Calculated properties

At the HSE level, Mg2TaN3 (magnesium tantalum nitride) (space group #36) shows a computed bandgap energy of 4.2 eV.
At the HSE level, Ca3Al3N5 (calcium aluminum nitride) (space group #2) shows a computed bandgap energy of 3.8 eV.
At the DD-r2SCANH with spin-orbit coupling level, Li2Ta4O11 (space group R-3c) shows a computed bandgap energy of 5.7 eV.
According to DD-r2SCANH with spin-orbit coupling, K2NaInF6 (space group Fm-3m) has a computed bandgap energy of 11.7 eV.
At the HSE level, MgAl2Si2O8 (space group P-1) shows a computed bandgap energy of 6.7 eV.
According to DD-r2SCANH with spin-orbit coupling, CdZnTe2 (cadmium zinc telluride) (space group #122) has a computed bandgap energy of 1.9 eV.
At the r²SCAN level, AgZnGaS3 (silver zinc gallium sulfide) (space group #8) shows a computed bandgap energy of 1.3 eV.
According to HSE, spinel ZnIn2O4 (space group Fd-3m) has a computed bandgap energy of 3.0 eV.